DFT results

Mg6HfO8 [Fm-3m] / DFT-r2SCAN / formation energy -3.0 eV/atom